Calculated properties

ZnSnSSe in P63mc, -1% biaxial strain in the (0001) plane; revM11; calculated smallest valence-to-conduction band gap at the same k-point 5.482 eV
sodium trichloride (NaCl3) in R-3m, no. 166, -1% uniaxial strain parallel to [1-100]; PET-OMat-S (machine-learned potential); strain energy -0.006 meV per atom; uniaxial stress (+ tensile, − compressive) -0.020 GPa
SnGe3Te4 in Pmmm, no. 47; r2SCAN; lattice constant a 4.287 angstrom; b 6.087 angstrom; c lattice constant 8.598 angstrom; density 6.270 g/cc; average nearest-neighbor distance ⟨d_NN⟩ 3.003 angstrom
Sr2TeSeV4O16 in C2/m, no. 12, +1.5% uniaxial strain parallel to [100]; r2SCAN; maximum first-shell bond length around oxygen 1.764 angstrom; strain averaged over the two transverse directions -0.170 %
FeNiAs in P-62m, no. 189, UUD spin structure; TM; net magnetic moment μ 0.25 μB/atom
Mg3TaS4 in Cmmm; MACE-MPA-0 (machine-learned potential); softest optical mode frequency at q = 0 (negative if unstable) 54.43 1/cm
W2MoS4Te2 in Cm, no. 8, +2% uniaxial strain parallel to [010]; r²SCAN+D3(BJ); cell volume per atom 20.6 Å3/atom
tin(II) oxide (SnO) in Cmce, no. 64; LDA; hole eff. mass (directional harmonic avg.) 0.722 m_e
Ga7AlP4Bi4 in R3m; SevenNet-l3i5 (machine-learned potential); softest optical mode frequency at q = 0 (negative if unstable) 19.75 1/cm
V5Pb in Cmmm; r2SCAN; average DOS within approximately ±0.2 eV of the Fermi level 0.864 states/eV per atom; Voigt–Reuss–Hill shear modulus 73.12 GPa; Young's modulus E in the Hill approximation 191.9 GPa; VRH Poisson's ratio 0.312; polycrystalline P-wave velocity 5.573 km/s; polycrystalline transverse sound velocity 2.914 km/s
CN in Pnnm; HSE03; calculated smallest valence-to-conduction band gap at the same k-point 5.843 eV
AgF2H in R-3m, no. 166; PET-MAD-S 1.6 (machine-learned potential); K_0 46 GPa
MgCu2SiTe4 in I-42m, no. 121; TASK; electron effective mass 0.46 m_e
ZnInGeAs3 in Cm, no. 8; r2SCAN; average DOS within approximately ±0.2 eV of the Fermi level 0.013 states/eV per atom
Na2LiRhH6 in P-3m1, no. 164; r2SCAN (remark: doubtful); hole eff. mass (directional harmonic avg.) 3.440 m_e
AuAlSnSe4 in I-4, no. 82; MS2; ΔE_f -0.44 eV per atom
RuCuAl4 in C2/m, no. 12, +3% uniaxial strain parallel to [100]; r2SCAN; lattice constant a 9.153 angstrom; b 3.135 angstrom; c lattice constant 6.216 angstrom; density 5.413 g/cc; average nearest-neighbor distance ⟨d_NN⟩ 2.572 angstrom; d_min(Cu–first shell) 2.563 angstrom
UPt2Al3 in P6/mmm, no. 191; PBEsol (remark: not the ground state); elastic modulus C13 99.51 GPa; elastic modulus C33 308.4 GPa; elastic modulus C44 82.19 GPa; highest spin magnetic moment among all atomic sites 1.710 μB; VRH Poisson's ratio 0.282; polycrystalline P-wave velocity 4.695 km/s
Sn2Pb2SSe3 in P3m1, no. 156; r2SCAN; cell volume per atom 34.6 Å3/atom
InGa3As2Sb2 in Pmm2, no. 25; PBEsol; calculated bandgap 0.00 eV
C6H14AuN4O12 in P-1; r²SCAN+D3(BJ); average DOS within approximately ±0.4 eV of the Fermi level 0.076 states/eV per atom
Na2AlH5 in P4/mmm; PBEsol; calculated bandgap 1.68 eV
ZnSnGePAs in P1, -2% biaxial strain in the (001) plane; r2SCAN; maximum first-shell bond length around tin 2.662 angstrom; out-of-plane strain ε_⊥ for the (001) orientation 1.068 %
GeSb2Se2Te2 in R-3m, no. 166; PBEsol; cell volume per atom 26.0 Å3/atom
AlPGeS in P3m1, no. 156, using the AlPSiS cell parameters; rSCAN; hole eff. mass (directional harmonic avg.) 0.502 m_e
Hg3Zn3SSe5 in P3m1, no. 156, under biaxial strain of +3.6% in the (0001) plane, other dimensions fixed; PBEsol; strain energy 21.91 meV per atom; average of the two in-plane principal stresses (tension taken as positive) 3.878 GPa
scandium dioxide (ScO2) in C2/m, no. 12; SevenNet-l3i5+D3(BJ) (machine-learned potential); cell volume per atom 10.6 Å3/atom
Zr8Ir5RhFe2 in Cm, no. 8; HSE06; average DOS within approximately ±0.4 eV of the Fermi level 0.537 states/eV per atom
NbTa3Co7Cu in P3m1, no. 156; PET-OMat-S (machine-learned potential); ΔE_f -0.16 eV per atom
PdCo4 in I4/m, no. 87; PET-OMat-S (machine-learned potential); Voigt–Reuss–Hill shear modulus 77.50 GPa; Young's modulus E in the Hill approximation 201.2 GPa; elastic modulus C11 252.2 GPa; elastic modulus C12 109.7 GPa; elastic modulus C13 137.9 GPa; elastic modulus C33 221.7 GPa
LaPd4Ga in Cmmm; PET-OMat-S (machine-learned potential); softest optical mode frequency at q = 0 (negative if unstable) 57.77 1/cm
Ti5Al11 in P4mm, no. 99, +3.6% uniaxial strain parallel to [110]; optB88-vdW; average DOS within approximately ±0.4 eV of the Fermi level 0.488 states/eV per atom